Computed values

VSe2 (space group P6_3/mmc, no. 194) by rVV10 -> theoretical bandgap 0.0 eV
In4HgSe3 (space group Pmn21), neutral Hg-on-In antisite (site 1 of 3), 32-atom cell by DFT (PBEsol) -> avg. 1NN radial relaxation around the defect (+ outward, − inward) 0.354 Å, largest displacement magnitude among host-lattice atoms 1.376 Å